When BaCaNi in P2_1/m is calculated with PET-OMat-S (machine-learned potential), the V/N is 35 Å3/atom.
We ran DFT (LDA) on InGa3P4 in P3m1 (-3.6% biaxial strain in the (10-10) plane) and found that its energy relative to the unstrained structure is 31.85 meV per atom and its mean in-plane stress (negative in compression) is -6.826 GPa.